Simulation summary

At the r²SCAN+U level, K2NaCo(NO2)6 in #202 shows a highest NQR line (N) of 3.22 MHz, a field gradient Vzz (O) of -20.7 ×10²¹ V/m², a field gradient's asymmetry (O) of 0.61, a quadrupole coupling size (O) of 12.8 MHz and a highest NQR line (O) of 3.61 MHz. At the r2SCAN meta-GGA level, Y$_{2}$ZnS$_{4}$ thiospinel shows a highest NQR line (S) of 5.75 MHz. At the r²SCAN+U level, elpasolite Cs$_{2}$LiUCl$_{6}$ shows a highest NQR line (Cl) of 3.31 MHz. According to r²SCAN+rVV10, double perovskite cesium sodium yttrium chloride has a highest NQR line (Cl) of 3.20 MHz. According to r²SCAN+rVV10, Fr2RbTlBr6 in Fm-3m has a highest NQR line (Br) of 96.6 MHz. At the r²SCAN+U level, Rb$_{2}$LiCeI$_{6}$ in #225 shows a highest NQR line (I) of 57.0 MHz. At the r²SCAN+rVV10 level, Fr2KTlCl6 in Fm-3m shows a highest NQR line (Cl) of 12.1 MHz. According to r²SCAN+rVV10, Cs2TlInCl6 in Fm-3m has a highest NQR line (Cl) of 11.3 MHz. At the r2SCAN meta-GGA level, Sc$_{2}$MgHfN in #123 shows a highest NQR line (N) of 0.266 MHz. According to r2SCAN meta-GGA, Ti$_{2}$FeCo in #123 has a highest NQR line (Co) of 1.22 MHz. According to r2SCAN meta-GGA, Rb2CdPuO6 in Fm-3m has a highest NQR line (O) of 1.61 MHz. According to r²SCAN+U, La$_{2}$NiMnO$_{6}$ (lanthanum nickel manganite) in #225 has a highest NQR line (O) of 1.19 MHz. According to r²SCAN+rVV10, Fr$_{2}$AgScBr$_{6}$ in #225 has a highest NQR line (Br) of 68.2 MHz. At the r2SCAN meta-GGA level, HfTiFeRu in P4mm shows a highest NQR line (Ru) of 3.46 MHz. According to r2SCAN meta-GGA, spinel CoRh$_{2}$S$_{4}$ has a highest NQR line (S) of 0.427 MHz. At the r²SCAN+rVV10 level, BiNaFr2Br6 in Fm-3m, #225 shows a highest NQR line (Br) of 79.0 MHz.